Simulation summary

## substitutional Si at the Σ5(210)[001] symmetric tilt grain boundary in fcc Cu, one Si atom per 0.14 nm² of boundary, pulled along its normal at 0 K with the lateral lattice held, 30-site bicrystal 3.6 Å across at its narrowest with boundaries 12 Å apart, strain counted from the clean bicrystal's length, tension positive
PBEsol results
σnn(ε = 16.5%): 19.1 GPa